Relaxed structures from a DFT study of interstitial Zn at the Ga core of the Lomer edge dislocation in GaP (F-43m)

They can include metastable forms and reference structures, such as a clean host or a free molecule. Learned potentials proposed many of the starting structures, and made any amorphous part.

The defect in the dipole's cell (Ga280P280Zn), relaxed in r2SCAN:
561
Lattice="19.1433 -19.3605 -1.9294 19.1434 19.3605 1.9258 0 0 15.4207" pbc="T T T"
Ga 19.137 -17.299 -0.003
P 17.342 -15.862 -0.003
P 21.128 -15.907 -0.003
Ga 19.648 -11.766 -0.003
Ga 23.48 -11.795 -0.003
Ga 15.903 -11.663 -0.003
Ga 12.143 -11.5 -0.002
P 21.583 -10.38 -0.004
P 25.476 -10.442 -0.004
P 14.073 -10.254 -0.002
P 17.815 -10.33 -0.003
P 10.205 -10.247 -0.002
Ga 8.294 -6.407 -0.001
Ga 12.119 -6.407 -0.004
Ga 15.876 -6.307 -0.003
Ga 19.599 -6.223 -0.004
Ga 23.45 -6.204 -0.004
Ga 27.379 -6.125 -0.004
Ga 31.321 -6.128 -0.004
P 10.207 -5.153 -0.006
P 6.465 -5.008 0.001
P 13.958 -5.021 -0.004
P 17.668 -4.846 -0.005
P 21.472 -4.825 -0.004
P 25.357 -4.769 -0.004
P 33.344 -4.77 -0.004
P 29.351 -4.655 -0.004
Ga 9.002 -1.162 -0.004
Ga 11.471 -1.232 -0.048
Ga 5.313 -0.782 -0.004
Ga 15.162 -0.844 -0.046
Ga 1.457 -0.712 -0.003
Ga 18.967 -0.717 -0.006
Ga 22.843 -0.67 -0.005
Ga 35.864 -0.668 -0.005
Ga 26.786 -0.574 -0.004
Ga 31.917 -0.573 -0.005
P 18.775 -18.646 1.926
Ga 17.572 -14.503 1.925
Ga 21.375 -14.546 1.927
P 23.375 -13.181 1.931
P 19.527 -13.13 1.926
P 15.829 -12.987 1.926
Ga 10.206 -8.956 1.925
Ga 14.066 -8.96 1.925
Ga 17.822 -8.992 1.925
Ga 21.595 -8.994 1.925
Ga 25.476 -9.014 1.926
Ga 29.347 -9.035 1.924
P 8.272 -7.697 1.926
P 12.139 -7.696 1.925
P 15.946 -7.621 1.925
P 19.69 -7.588 1.925
P 23.525 -7.605 1.925
P 27.415 -7.561 1.924
Ga 10.211 -3.881 1.925
Ga 6.585 -3.694 1.926
Ga 13.855 -3.714 1.924
Ga 17.483 -3.492 1.924
Ga 21.293 -3.451 1.924
Ga 25.228 -3.372 1.924
Ga 33.476 -3.371 1.923
Ga 29.351 -3.223 1.924
P 8.473 -2.407 1.927
P 11.97 -2.43 1.925
P 4.916 -2.118 1.927
P 15.524 -2.139 1.923
P 19.297 -2.066 1.924
P 23.153 -2.032 1.924
P 35.553 -2.03 1.923
P 27.156 -1.926 1.924
P 31.548 -1.925 1.923
Ga 10.659 0.702 1.927
Zn 13.242 1.555 1.921
Ga 7.674 1.933 1.926
Ga 3.808 2.021 1.927
Ga 16.618 2.031 1.924
Ga 20.431 2.058 1.924
Ga 24.192 2.12 1.924
Ga 34.514 2.122 1.923
Ga 27.707 2.576 1.924
Ga 31 2.58 1.924
P 9.841 3.143 1.926
P 5.841 3.38 1.926
P 14.583 3.382 1.925
P 18.445 3.451 1.925
P 22.221 3.498 1.925
P 25.768 3.776 1.924
P 32.938 3.779 1.923
P 29.352 4.126 1.924
Ga 8.247 7.433 1.926
Ga 12.137 7.406 1.926
Ga 16.066 7.559 1.925
Ga 19.904 7.595 1.925
Ga 23.65 7.696 1.925
Ga 27.411 7.86 1.924
P 10.2 8.882 1.926
P 14.06 8.899 1.925
P 17.966 8.977 1.925
P 21.74 9.032 1.925
P 25.48 9.106 1.925
Ga 19.965 13.145 1.925
Ga 23.69 13.064 1.926
Ga 16.106 13.152 1.925
P 18.087 14.536 1.925
P 21.9 14.527 1.925
P 7.4 0.533 3.843
P 12.148 5.949 3.844
Ga 19.162 -17.298 3.852
P 17.359 -15.864 3.852
P 21.174 -15.915 3.853
Ga 19.648 -11.765 3.854
Ga 23.479 -11.791 3.859
Ga 15.903 -11.663 3.853
Ga 12.143 -11.5 3.853
P 21.582 -10.378 3.855
P 25.471 -10.433 3.862
P 14.073 -10.253 3.852
P 17.815 -10.33 3.853
P 10.205 -10.247 3.853
Ga 8.294 -6.407 3.853
Ga 12.12 -6.407 3.854
Ga 15.876 -6.307 3.852
Ga 19.599 -6.223 3.853
Ga 23.45 -6.203 3.853
Ga 27.38 -6.125 3.852
Ga 31.322 -6.127 3.851
P 10.207 -5.153 3.856
P 6.465 -5.008 3.851
P 13.958 -5.021 3.853
P 17.668 -4.845 3.853
P 21.472 -4.824 3.852
P 25.358 -4.769 3.852
P 33.345 -4.77 3.851
P 29.351 -4.655 3.852
Ga 9.001 -1.163 3.857
Ga 11.47 -1.232 3.898
Ga 5.313 -0.782 3.858
Ga 15.158 -0.841 3.891
Ga 1.457 -0.712 3.856
Ga 18.966 -0.716 3.853
Ga 22.843 -0.67 3.853
Ga 35.864 -0.668 3.851
Ga 26.786 -0.574 3.852
Ga 31.917 -0.572 3.851
P 13.092 0.436 3.925
P 3.501 0.668 3.857
P 16.928 0.661 3.851
P 20.79 0.711 3.854
P 24.666 0.787 3.853
P 34.039 0.788 3.851
P 28.233 1.295 3.852
P 30.473 1.3 3.851
Ga 10.112 4.498 3.874
Ga 6.111 4.737 3.867
Ga 14.278 4.715 3.854
Ga 18.17 4.814 3.852
Ga 21.98 4.857 3.852
Ga 25.661 5.097 3.852
Ga 33.037 5.099 3.851
Ga 29.349 5.372 3.851
P 8.192 6.02 3.877
P 16.159 6.173 3.86
P 20.022 6.229 3.854
P 23.725 6.371 3.852
P 27.417 6.578 3.852
P 31.28 6.579 3.851
Ga 14.071 10.332 3.852
Ga 17.961 10.367 3.853
Ga 21.736 10.372 3.852
Ga 25.489 10.399 3.852
P 16.025 11.748 3.853
P 23.613 11.746 3.852
P 12.138 11.796 3.853
P 19.868 11.776 3.853
Ga 18.269 15.911 3.853
Ga 22.092 15.884 3.853
P 20.269 17.299 3.853
P 18.783 -18.644 5.781
Ga 17.58 -14.503 5.779
Ga 21.392 -14.548 5.78
P 23.401 -13.197 5.779
P 19.539 -13.135 5.779
P 15.834 -12.989 5.78
Ga 10.205 -8.957 5.78
Ga 14.066 -8.962 5.78
Ga 17.822 -8.992 5.78
Ga 21.596 -8.992 5.782
Ga 25.475 -9.01 5.786
Ga 29.35 -9.034 5.779
P 8.27 -7.697 5.78
P 12.139 -7.698 5.78
P 15.946 -7.622 5.78
P 19.69 -7.588 5.781
P 23.525 -7.602 5.783
P 27.417 -7.561 5.781
Ga 10.197 -3.884 5.791
Ga 6.578 -3.701 5.781
Ga 13.858 -3.728 5.79
Ga 17.493 -3.505 5.792
Ga 21.293 -3.45 5.78
Ga 25.228 -3.371 5.78
Ga 33.476 -3.371 5.779
Ga 29.352 -3.222 5.779
P 11.971 -2.458 5.826
P 8.456 -2.41 5.787
P 15.534 -2.161 5.809
P 4.912 -2.121 5.783
P 19.297 -2.067 5.781
P 23.152 -2.031 5.78
P 35.553 -2.03 5.779
P 27.155 -1.926 5.779
P 31.548 -1.925 5.779
Ga 7.853 1.842 5.779
Ga 12.598 1.822 5.784
Ga 3.875 2.017 5.782
Ga 16.545 2.009 5.776
Ga 20.397 2.06 5.778
Ga 24.178 2.121 5.779
Ga 34.523 2.123 5.778
Ga 27.702 2.577 5.778
Ga 31.001 2.58 5.779
P 10.199 2.987 5.769
P 5.977 3.336 5.782
P 14.443 3.334 5.78
P 18.383 3.444 5.779
P 22.198 3.496 5.78
P 25.76 3.775 5.779
P 32.943 3.777 5.779
P 29.35 4.125 5.779
Ga 8.239 7.447 5.796
Ga 12.139 7.404 5.771
Ga 16.071 7.565 5.782
Ga 19.906 7.597 5.781
Ga 23.65 7.696 5.779
Ga 27.411 7.86 5.779
P 10.201 8.883 5.782
P 14.061 8.9 5.779
P 17.969 8.981 5.783
P 21.741 9.033 5.78
P 25.48 9.106 5.779
Ga 19.965 13.145 5.78
Ga 23.69 13.064 5.778
Ga 16.106 13.152 5.78
P 18.086 14.536 5.78
P 21.9 14.527 5.78
Ga 19.166 -17.297 7.708
P 17.362 -15.863 7.707
P 21.18 -15.915 7.707
Ga 19.655 -11.769 7.706
Ga 23.492 -11.801 7.706
Ga 15.906 -11.665 7.707
Ga 12.143 -11.501 7.707
P 25.489 -10.451 7.707
P 21.592 -10.387 7.706
P 14.074 -10.256 7.706
P 17.819 -10.335 7.705
P 10.205 -10.249 7.707
Ga 8.287 -6.413 7.711
Ga 12.117 -6.411 7.709
Ga 15.878 -6.314 7.712
Ga 19.601 -6.226 7.711
Ga 23.447 -6.198 7.707
Ga 27.381 -6.124 7.707
Ga 31.322 -6.126 7.707
P 10.199 -5.164 7.714
P 6.459 -5.013 7.708
P 13.961 -5.032 7.715
P 17.669 -4.852 7.717
P 21.47 -4.822 7.708
P 25.358 -4.768 7.707
P 33.345 -4.769 7.707
P 29.352 -4.654 7.707
Ga 8.998 -1.174 7.717
Ga 11.419 -1.18 7.723
Ga 5.321 -0.783 7.71
Ga 15.101 -0.792 7.71
Ga 1.464 -0.71 7.71
Ga 18.952 -0.714 7.707
Ga 22.834 -0.668 7.707
Ga 35.867 -0.667 7.706
Ga 26.783 -0.573 7.707
Ga 31.918 -0.572 7.706
P 7.422 0.524 7.708
P 12.997 0.515 7.717
P 3.514 0.671 7.71
P 16.902 0.668 7.707
P 20.774 0.715 7.707
P 24.659 0.788 7.707
P 34.043 0.79 7.706
P 28.231 1.297 7.707
P 30.472 1.3 7.706
Ga 10.203 4.45 7.703
Ga 6.147 4.721 7.709
Ga 14.266 4.718 7.707
Ga 18.164 4.812 7.707
Ga 21.976 4.856 7.707
Ga 25.659 5.097 7.706
Ga 33.04 5.099 7.706
Ga 29.349 5.372 7.706
P 8.242 5.976 7.707
P 12.165 5.967 7.706
P 16.155 6.163 7.707
P 20.017 6.226 7.707
P 23.722 6.37 7.706
P 27.417 6.577 7.706
P 31.281 6.577 7.705
Ga 14.071 10.332 7.707
Ga 17.962 10.369 7.709
Ga 21.737 10.373 7.707
Ga 25.488 10.399 7.706
P 16.025 11.748 7.708
P 23.613 11.747 7.706
P 12.14 11.798 7.709
P 19.869 11.777 7.709
Ga 18.268 15.91 7.709
Ga 22.09 15.883 7.709
P 20.267 17.298 7.709
P 18.783 -18.644 9.635
Ga 17.58 -14.503 9.635
Ga 21.392 -14.548 9.634
P 23.401 -13.196 9.634
P 19.539 -13.135 9.634
P 15.834 -12.989 9.635
Ga 10.203 -8.96 9.635
Ga 14.065 -8.965 9.634
Ga 17.826 -8.999 9.634
Ga 21.6 -8.997 9.631
Ga 25.476 -9.011 9.627
P 8.266 -7.705 9.636
P 12.138 -7.702 9.635
P 15.95 -7.632 9.634
P 19.695 -7.596 9.633
P 23.526 -7.603 9.63
P 27.418 -7.561 9.633
Ga 10.203 -3.877 9.636
Ga 6.575 -3.706 9.637
Ga 13.842 -3.715 9.635
Ga 17.473 -3.485 9.634
Ga 21.288 -3.449 9.635
Ga 25.225 -3.37 9.634
Ga 33.477 -3.371 9.634
Ga 29.351 -3.222 9.634
P 8.45 -2.42 9.637
P 11.964 -2.431 9.636
P 4.915 -2.121 9.637
P 15.503 -2.131 9.634
P 19.288 -2.063 9.635
P 23.147 -2.03 9.634
P 35.554 -2.03 9.634
P 27.153 -1.925 9.634
P 31.548 -1.924 9.634
Ga 7.857 1.84 9.637
Ga 12.558 1.836 9.635
Ga 3.882 2.019 9.637
Ga 16.533 2.016 9.635
Ga 20.391 2.062 9.635
Ga 24.176 2.122 9.635
Ga 34.525 2.123 9.633
Ga 27.701 2.578 9.634
Ga 31.001 2.58 9.634
P 10.204 2.988 9.636
P 5.985 3.336 9.636
P 14.428 3.333 9.635
P 18.377 3.444 9.635
P 22.194 3.496 9.635
P 25.758 3.775 9.634
P 32.943 3.777 9.634
P 29.35 4.125 9.634
Ga 8.265 7.417 9.636
Ga 12.144 7.412 9.636
Ga 16.067 7.557 9.636
Ga 19.904 7.595 9.635
Ga 23.648 7.695 9.633
Ga 27.41 7.859 9.634
P 10.206 8.881 9.636
P 14.065 8.902 9.636
P 17.966 8.976 9.635
P 21.739 9.032 9.634
P 25.478 9.104 9.633
Ga 19.965 13.146 9.636
Ga 23.686 13.061 9.634
Ga 16.105 13.152 9.636
P 18.085 14.535 9.636
P 21.898 14.527 9.636
Ga 11.419 -1.18 11.548
Ga 19.162 -17.298 11.563
P 17.36 -15.863 11.562
P 21.174 -15.915 11.562
Ga 19.649 -11.767 11.561
Ga 23.48 -11.792 11.556
Ga 15.904 -11.664 11.562
Ga 12.142 -11.501 11.563
P 21.584 -10.381 11.559
P 25.472 -10.433 11.552
P 14.073 -10.255 11.563
P 17.816 -10.333 11.563
P 10.204 -10.248 11.564
Ga 8.287 -6.414 11.561
Ga 12.117 -6.411 11.561
Ga 15.879 -6.315 11.557
Ga 19.603 -6.228 11.556
Ga 23.451 -6.204 11.56
Ga 27.38 -6.125 11.561
Ga 31.322 -6.128 11.562
P 10.199 -5.164 11.557
P 6.459 -5.013 11.566
P 13.961 -5.034 11.554
P 17.671 -4.854 11.551
P 21.473 -4.826 11.56
P 25.358 -4.769 11.561
P 33.344 -4.77 11.561
P 29.351 -4.655 11.561
Ga 8.998 -1.174 11.557
Ga 5.322 -0.783 11.565
Ga 15.102 -0.793 11.557
Ga 1.464 -0.71 11.565
Ga 18.952 -0.714 11.563
Ga 22.834 -0.668 11.562
Ga 35.868 -0.667 11.561
Ga 26.783 -0.573 11.562
Ga 31.918 -0.572 11.561
P 7.422 0.524 11.566
P 12.998 0.515 11.553
P 3.514 0.671 11.564
P 16.903 0.668 11.562
P 20.775 0.715 11.562
P 24.659 0.789 11.562
P 34.043 0.79 11.561
P 28.231 1.297 11.561
P 30.472 1.3 11.562
Ga 10.204 4.449 11.569
Ga 6.147 4.721 11.564
Ga 14.267 4.717 11.563
Ga 18.164 4.812 11.563
Ga 21.976 4.857 11.562
Ga 25.659 5.097 11.562
Ga 33.04 5.099 11.561
Ga 29.349 5.372 11.561
P 8.242 5.976 11.565
P 12.166 5.966 11.566
P 16.155 6.163 11.564
P 20.017 6.227 11.562
P 23.722 6.371 11.562
P 27.417 6.578 11.562
P 31.281 6.578 11.561
Ga 10.207 10.326 11.564
Ga 14.07 10.332 11.565
Ga 17.961 10.368 11.562
Ga 21.735 10.372 11.562
Ga 25.484 10.394 11.562
P 16.024 11.747 11.564
P 23.611 11.745 11.562
P 12.14 11.797 11.563
P 19.868 11.776 11.562
Ga 18.269 15.911 11.563
Ga 22.091 15.884 11.563
P 20.269 17.3 11.563
P 11.971 -2.459 13.444
P 18.775 -18.646 13.489
Ga 17.572 -14.503 13.49
Ga 21.375 -14.546 13.488
P 23.376 -13.182 13.483
P 19.528 -13.131 13.489
P 15.829 -12.987 13.49
Ga 10.205 -8.957 13.491
Ga 14.066 -8.962 13.49
Ga 17.822 -8.993 13.49
Ga 21.596 -8.994 13.488
Ga 25.476 -9.014 13.487
Ga 29.347 -9.035 13.489
P 8.27 -7.698 13.492
P 12.139 -7.698 13.49
P 15.946 -7.622 13.49
P 19.69 -7.589 13.488
P 23.525 -7.605 13.488
P 27.415 -7.561 13.489
Ga 10.198 -3.884 13.48
Ga 6.578 -3.701 13.493
Ga 13.858 -3.729 13.478
Ga 17.494 -3.507 13.475
Ga 21.295 -3.452 13.488
Ga 25.228 -3.372 13.488
Ga 33.476 -3.372 13.489
Ga 29.351 -3.223 13.489
P 8.456 -2.41 13.487
P 15.536 -2.164 13.458
P 4.912 -2.121 13.491
P 19.298 -2.068 13.487
P 23.153 -2.032 13.488
P 35.553 -2.03 13.488
P 27.155 -1.926 13.489
P 31.548 -1.925 13.489
Ga 7.852 1.842 13.495
Ga 12.598 1.822 13.486
Ga 3.875 2.018 13.492
Ga 16.546 2.009 13.493
Ga 20.397 2.06 13.491
Ga 24.179 2.122 13.49
Ga 34.523 2.123 13.488
Ga 27.702 2.577 13.489
Ga 31.002 2.581 13.489
P 10.2 2.986 13.503
P 5.977 3.336 13.491
P 14.444 3.334 13.491
P 18.383 3.444 13.491
P 22.198 3.496 13.49
P 25.76 3.775 13.489
P 32.943 3.778 13.489
P 29.35 4.125 13.489
Ga 8.239 7.447 13.477
Ga 12.139 7.404 13.501
Ga 16.07 7.565 13.489
Ga 19.906 7.597 13.489
Ga 23.649 7.695 13.49
Ga 27.41 7.86 13.489
P 10.202 8.883 13.49
P 14.061 8.9 13.493
P 17.969 8.981 13.488
P 21.741 9.033 13.49
P 25.479 9.105 13.491
Ga 19.964 13.144 13.49
Ga 23.686 13.06 13.491
Ga 16.106 13.152 13.491
P 18.086 14.535 13.49
P 21.898 14.526 13.49
P 13.096 0.432 15.341
P 7.4 0.533 15.43
P 3.5 0.669 15.418
P 16.929 0.66 15.417
P 20.79 0.711 15.415
P 24.667 0.787 15.416
P 34.039 0.789 15.415
P 28.234 1.296 15.416
P 30.473 1.3 15.416
Ga 10.113 4.498 15.399
Ga 6.111 4.737 15.407
Ga 14.279 4.715 15.417
Ga 18.17 4.814 15.418
Ga 21.98 4.857 15.418
Ga 25.661 5.097 15.417
Ga 33.037 5.099 15.416
Ga 29.349 5.372 15.417
P 12.149 5.949 15.428
P 8.193 6.019 15.395
P 16.159 6.173 15.411
P 20.022 6.229 15.416
P 23.724 6.371 15.417
P 27.417 6.578 15.417
P 31.28 6.578 15.416
Ga 14.071 10.332 15.42
Ga 17.961 10.367 15.419
Ga 21.736 10.373 15.419
Ga 25.488 10.399 15.418
P 16.025 11.748 15.419
P 23.613 11.746 15.42
P 12.138 11.796 15.419
P 19.868 11.776 15.418
Ga 18.268 15.91 15.418
Ga 22.089 15.883 15.417
P 20.267 17.298 15.417
